Simulation summary

Cu substituting for Si at the Σ5 (310)[001] symmetric tilt grain boundary in fluorite CoSi2 (substituting on the most open Si site, one solute atom per 0.89 nm²) was studied in DFT-r2SCAN (remark: not checked against measurements), where its solute segregation energy, referenced to a substitutional site in bulk CoSi2 (negative values favour segregation) equals -1.27 eV.